First-principles data

CaAuInGa (Amm2, no. 38) by r2SCAN meta-GGA => cell volume per atom 21.6 Å3/atom
Yb4As3 (I-43d) by r2SCAN+rVV10 => heat of formation -1.54 eV per atom